DFT results

Formula & System & Theory & Remark & Result \\
\hline
self-trapped holes (a peroxide at charge +2) in amorphous InGaZnO4 (cooled at 3 K/ps) & on atoms within a few Å of an O site at the top of the valence band, originally bonded to Ga at 1.82 Å, Zn at 1.98 Å, Zn at 2.02 Å, Zn at 2.11 Å & hybrid DFT (HSE06) & a learned potential made the glass; not checked against measurements, and a related check on crystals missed; one site in one model & (2+/0) level's depth below the conduction band minimum 1.65 eV; (2+/0) level relative to the valence band maximum 0.93 eV \\
F occupying the oxygen site in amorphous 1:2:1 In-Ga-Zn oxide & at an O site originally bonded to Ga at 1.95 Å, Ga at 1.98 Å, Zn at 2.03 Å, In at 2.16 Å & HISS & a learned potential made the glass; not checked against measurements; one site in one model; the ion has left its site, so it's more like an interstitial near a neutral vacancy; includes a lasting rearrangement of the glass & (+/-) level's depth below the conduction band minimum -0.47 eV \\